First-principles data

cubic ReRuTa₂ [Fm3̄m, #225]
functional: GGA-PBE
lattice parameter along the a axis: 6.372 Å
mass per unit volume: 16.67 g/cm^3
average nearest-neighbour interatomic distance: 2.759 Å
separation of the closest pair of atoms: 2.759 Å

tetragonal Si₂W [I4/mmm, #139]
functional: LDA
lattice parameter along the a axis: 3.188 Å
length of lattice vector c: 7.776 Å
expt.: a = 3.211, c = 7.829 Å (C11, tetragonal)

AlGaAs2 [I-4m2], Te substituting for As (next to 2 Al and 2 Ga), 1 in 16
functional: GGA-PBEsol
lattice parameter along the a axis: 8.116 Å
length of lattice vector c: 11.37 Å
⟨d⟩ from the doped site to its 4 NNs: 2.685 Å
atomic volume change ΔΩ/Ω_0: 1.795 %

trigonal Co₇Rh₃ [P3m1, #156]
functional: r²SCAN
lattice parameter along the a axis: 2.588 Å
length of lattice vector c: 20.49 Å

B1 InN
functional: GGA-PBEsol
lattice parameter along the a axis: 4.648 Å

ScSbSeTe2 [R3m]
functional: PBE+D3(BJ)
lattice parameter along the a axis: 4.056 Å
length of lattice vector c: 29.20 Å
mass per unit volume: 5.997 g/cm^3
average nearest-neighbour interatomic distance: 2.861 Å
average layer-to-layer distance: 9.735 Å

alpha-LiFeO2-type InLiO₂, Mn on the Li site, 1 in 8
functional: r²SCAN
lattice parameter along the a axis: 4.393 Å
length of lattice vector c: 9.239 Å
⟨d⟩ from the doped site to its 4 NNs: 2.187 Å
atomic volume change ΔΩ/Ω_0: 2.322 %

rhombohedral Bi₂LuPt₂Sc [R3m, #160], Au on the Pt site (next to 4 Bi, 3 Lu and 1 Sc), 1 in 8
functional: r²SCAN
lattice parameter along the a axis: 4.654 Å
length of lattice vector c: 22.83 Å
⟨d⟩ from the doped site to its 8 NNs: 2.904 Å
atomic volume change ΔΩ/Ω_0: 1.319 %

pyrite-type RuSe₂
functional: GGA-PBEsol
lattice parameter along the a axis: 5.919 Å
mass per unit volume: 8.296 g/cm^3
average nearest-neighbour interatomic distance: 2.461 Å
separation of the closest pair of atoms: 2.461 Å
expt.: a = 5.934 Å (pyrite), density = 8.25 g/cm³ (pyrite)

Ga₂La, film with its surfaces parallel to the (112̄0) planes, about 8 Å thick
functional: GGA-PBEsol
lattice parameter along the a axis: 4.368 Å
b lattice parameter: 7.440 Å
average nearest-neighbour interatomic distance: 2.741 Å
thickness between the outermost atoms: 6.478 Å

tetragonal BaHf₂O₆Sr [P4/mmm, #123]
functional: r²SCAN
lattice parameter along the a axis: 4.134 Å
length of lattice vector c: 8.268 Å
mass per unit volume: 7.965 g/cm^3
average nearest-neighbour interatomic distance: 2.229 Å
mean nearest-neighbour (NN) distance of barium for a coordination number of 12: 2.948 Å

W3MoS5Se3 [P3m1]
functional: PBE+D3(BJ)
lattice parameter along the a axis: 3.200 Å
length of lattice vector c: 24.74 Å

rhombohedral AlN₄Sc₂Y [R3m, #160]
functional: GGA-PBE
lattice parameter along the a axis: 3.204 Å
length of lattice vector c: 31.13 Å
mass per unit volume: 4.712 g/cm^3
average nearest-neighbour interatomic distance: 2.235 Å
separation of the closest pair of atoms: 2.159 Å

rhombohedral GeSeSnTe [R3m, #160]
functional: GGA-PBE
lattice parameter along the a axis: 4.241 Å
length of lattice vector c: 21.70 Å

monoclinic O₅TiW [Cc, #9], Ta on the W site, 1 in 4
functional: GGA-PBEsol
lattice parameter along the a axis: 12.54 Å
b lattice parameter: 4.813 Å
length of lattice vector c: 5.443 Å
⟨d⟩ from the doped site to its 6 NNs: 1.987 Å
atomic volume change ΔΩ/Ω_0: 0.495 %

triclinic C₃Hf₂N₃Ti₄ [P1, #1], Si on the C site (site 3 of 3), 1 in 6
functional: r²SCAN
lattice parameter along the a axis: 3.167 Å
b lattice parameter: 5.491 Å
length of lattice vector c: 8.272 Å
⟨d⟩ from the doped site to its 6 NNs: 2.341 Å
atomic volume change ΔΩ/Ω_0: 4.647 %

Hf, film with its surfaces parallel to the (112̄0) planes, about 10 Å thick
functional: GGA-PBE
lattice parameter along the a axis: 5.063 Å
b lattice parameter: 5.555 Å
average nearest-neighbour interatomic distance: 3.036 Å
thickness between the outermost atoms: 7.739 Å

orthorhombic MoNbSe₄ [Pmma, #51]
functional: PBE+D3(BJ)
lattice parameter along the a axis: 12.51 Å
b lattice parameter: 3.348 Å
length of lattice vector c: 5.810 Å
mass per unit volume: 6.892 g/cm^3
average nearest-neighbour interatomic distance: 2.548 Å
average layer-to-layer distance: 6.253 Å

Ta2O5, (010) film, about 13 Å thick
functional: GGA-PBEsol
lattice parameter along the a axis: 3.845 Å
b lattice parameter: 3.863 Å
average nearest-neighbour interatomic distance: 1.929 Å
thickness between the outermost atoms: 11.02 Å

sinoite (N₂OSi₂), Al on the Si site, 1 in 12
functional: GGA-PBE
lattice parameter along the a axis: 9.036 Å
b lattice parameter: 5.573 Å
length of lattice vector c: 4.936 Å
⟨d⟩ from the doped site to its 4 NNs: 1.824 Å
atomic volume change ΔΩ/Ω_0: 2.075 %

rhombohedral CHfNTi [R3̄m, #166]
functional: GGA-PBEsol
lattice parameter along the a axis: 3.129 Å
length of lattice vector c: 30.44 Å
mass per unit volume: 9.740 g/cm^3
average nearest-neighbour interatomic distance: 2.186 Å
separation of the closest pair of atoms: 2.158 Å

Ga2NP [R3m], S substituting for P, 1 in 7
functional: GGA-PBEsol
lattice parameter along the a axis: 3.517 Å
length of lattice vector c: 17.51 Å
⟨d⟩ from the doped site to its 4 NNs: 2.340 Å
atomic volume change ΔΩ/Ω_0: 0.565 %

rhombohedral C₂HfSi [R3m, #160]
functional: GGA-PBE
lattice parameter along the a axis: 3.310 Å
length of lattice vector c: 16.79 Å
mass per unit volume: 7.211 g/cm^3
average nearest-neighbour interatomic distance: 1.976 Å
mean nearest-neighbour (NN) distance of hafnium for a coordination number of 4: 2.137 Å

tetragonal FeS [P4/nmm, #129]
functional: PBE+D3(BJ)
lattice parameter along the a axis: 3.566 Å
length of lattice vector c: 4.863 Å
mass per unit volume: 4.720 g/cm^3
average nearest-neighbour interatomic distance: 2.156 Å
average layer-to-layer distance: 4.863 Å
expt.: a = 3.679 Å (mackinawite), density = 4.3 g/cm³ (mackinawite, natural mineral, minor Ni, calculated from X-ray cell)

orthorhombic CdLa₂Si [Amm2, #38]
functional: GGA-PBE
lattice parameter along the a axis: 4.369 Å
b lattice parameter: 4.527 Å
length of lattice vector c: 11.69 Å
mass per unit volume: 6.010 g/cm^3
average nearest-neighbour interatomic distance: 2.992 Å
separation of the closest pair of atoms: 2.768 Å

trigonal C₃NbTa₂ [P3̄m1, #164], P on the C site (next to 3 Nb and 3 Ta), 1 in 12
functional: r²SCAN
lattice parameter along the a axis: 3.200 Å
length of lattice vector c: 7.851 Å
⟨d⟩ from the doped site to its 6 NNs: 2.426 Å
atomic volume change ΔΩ/Ω_0: 3.785 %

Ni8GeSi3 [Pm], Co substituting for Ni (site 5 of 8), 1 in 16
functional: GGA-PBEsol
lattice parameter along the a axis: 4.963 Å
b lattice parameter: 3.705 Å
length of lattice vector c: 7.052 Å
⟨d⟩ from the doped site to its 13 NNs: 2.532 Å
atomic volume change ΔΩ/Ω_0: -0.197 %

trigonal GaInN₂ [P3m1, #156], O on the N site (site 5 of 6), 1 in 18
functional: LDA
lattice parameter along the a axis: 3.316 Å
length of lattice vector c: 16.44 Å
⟨d⟩ from the doped site to its 4 NNs: 2.101 Å
atomic volume change ΔΩ/Ω_0: 0.376 %

rhombohedral CNNbTi [R3m, #160]
functional: GGA-PBEsol
lattice parameter along the a axis: 3.061 Å
length of lattice vector c: 15.10 Å

hexagonal MoTe₄W [P6̄m2, #187], vanadium on the W site, 1 in 4
functional: rev-vdW-DF2
lattice parameter along the a axis: 3.545 Å
length of lattice vector c: 13.96 Å
⟨d⟩ from the doped site to its 6 NNs: 2.691 Å
atomic volume change ΔΩ/Ω_0: -0.412 %

orthorhombic S₄VW [Pmmn, #59]
functional: rev-vdW-DF2
lattice parameter along the a axis: 3.166 Å
b lattice parameter: 12.05 Å
length of lattice vector c: 5.496 Å
mass per unit volume: 5.747 g/cm^3
average nearest-neighbour interatomic distance: 2.366 Å
average layer-to-layer distance: 6.027 Å

diamond cubic Si [Fd3̄m, #227], Sb on a lattice site, 1 in 32
functional: GGA-PBEsol
lattice parameter along the a axis: 5.465 Å
⟨d⟩ from the doped site to its 4 NNs: 2.566 Å
atomic volume change ΔΩ/Ω_0: 1.352 %